We ran DFT (PBEsol) on Zr substituting for Ag (5-fold site) in Ag6SiSO8 (I41/amd) (1 in 12) and found that its substitution energy E_sub is -4.59 eV. When a substitutional strontium impurity at the barium site (SrBa) in orthorhombic barium calcium fluoride (Ba2CaF6) (Immm) (1 out of 8) is calculated with r2SCAN meta-GGA, the substitution energy E_sub is -0.18 eV. When In substituting for Sn in ZnSnAsSb (I212121) (1 in 8) is calculated with DFT (PBEsol), the substitution energy E_sub is -0.01 eV. When a substitutional antimony impurity at the tin site (SbSn) in tetragonal intermetallic SrMgAlSn2 (I-4m2) (1 out of 10) is calculated with HSE06 hybrid DFT, the substitution energy E_sub is -0.46 eV. When a substitutional cobalt impurity at the vanadium site (Co_V) (site 1 of 3) in rhombohedral titanium vanadium oxide (TiV3O6) (R3m) (1 out of 9) is calculated with r2SCAN meta-GGA (remark: doubtful: the cells may be in different spin or electronic states, so their differences needn't come from the stated change), the substitution energy E_sub is 2.60 eV. We ran DFT (PBEsol) on a substitutional cadmium impurity at the indium site (CdIn) (site 1 of 2) in tetragonal intermetallic Pd12In3Sn (P4/mmm) (1 out of 6) and found that its substitution energy E_sub is 0.84 eV. We ran PET-OMat-S (machine-learned potential) on V substituting for Nb in NbIr (P4/mmm) (1 in 16) and found that its substitution energy E_sub is 0.11 eV. When Cd substituting for Zn in ilmenite-type ZnTiO3 (R-3) (1 in 8) is calculated with DFT (PBEsol), the substitution energy E_sub is 0.86 eV. We ran DFT-LDA on a substitutional zinc impurity at the aluminum site (ZnAl) in cubic intermetallic Cu7Al (Fm-3m) (1 out of 4) and found that its substitution energy E_sub is 0.52 eV. We ran vdW-DF2 on a substitutional gallium impurity at the boron site (GaB) in rhombohedral yttrium boride (YB) (R-3m) (1 out of 14) (remark: doubtful: it includes the strain energy of another functional's geometry) and found that its substitution energy E_sub is 1.06 eV. We ran optB88-vdW on a substitutional antimony impurity at the germanium site (SbGe) (site 3 of 3) in orthorhombic calcium tantalum platinum germanide (Ca2TaPt3Ge4) (C222) (1 out of 12) (remark: doubtful: it includes the strain energy of another functional's geometry) and found that its substitution energy E_sub is 0.48 eV. When a substitutional silver impurity at the copper site (AgCu) in hexagonal intermetallic HfCu2 (P6/mmm) (1 out of 24) is calculated with PET-OMAD-S (machine-learned potential), the substitution energy E_sub is 0.36 eV.